Calculated properties

cubic Co<sub>3</sub>NbC<sub>4</sub> in Pm-3m by DFT (r2SCAN) → DOS near E<sub>F</sub> (about ±0.4 eV) 0.436 states/eV per atom, G<sub>H</sub> 151.6 GPa, Hill-averaged Young's modulus 388.1 GPa, Poisson's ratio (Voigt–Reuss–Hill average) 0.280, isotropic aggregate V<sub>P</sub> 8.212 km s⁻¹, transverse sound velocity v<sub>t</sub> of the polycrystalline aggregate 4.537 km s⁻¹
tetragonal Fe<sub>4</sub>TaHf<sub>3</sub> in P4/mmm, neutral hafnium-site vacancy (VHf) (site 1 of 2), 32-site supercell by DFT (r2SCAN) → DOS near E<sub>F</sub> (about ±0.4 eV) 0.708 states/eV per atom, spin polarisation in the vicinity of the Fermi level -0.38 %, total spin magnetic moment of the cell 14.54 μB, maximum spin magnetic moment on a single atom 2.024 μB
Zr2Ta2WC5 in Cm, neutral Zr vacancy (site 1 of 2), 30-atom cell by hybrid DFT (HSE06) → DOS near E<sub>F</sub> (about ±0.4 eV) 0.169 states/eV per atom
hexagonal HfSc<sub>2</sub>B<sub>6</sub> in P6/mmm, neutral boron-site vacancy (VB), 27-site supercell by r2SCAN+SOC → DOS near E<sub>F</sub> (about ±0.4 eV) 0.293 states/eV per atom
Ag11CuSn3Sb in Pmm2, Li substituting for Ag (site 6 of 6), 1 in 22 by optB88-vdW → DOS near E<sub>F</sub> (about ±0.4 eV) 0.262 states/eV per atom
tetragonal Ni<sub>9</sub>V<sub>2</sub>Ge in P4/mmm by DFT (r2SCAN) → DOS near E<sub>F</sub> (about ±0.4 eV) 0.855 states/eV per atom, spin polarisation in the vicinity of the Fermi level 40.03 %, maximum spin magnetic moment on a single atom 0.668 μB
W2Mo2CrC5 in Amm2 by DFT (r2SCAN) → DOS near E<sub>F</sub> (about ±0.4 eV) 0.213 states/eV per atom
tetragonal InMgCa in I4/mmm by r2SCAN+rVV10 → DOS near E<sub>F</sub> (about ±0.4 eV) 0.613 states/eV per atom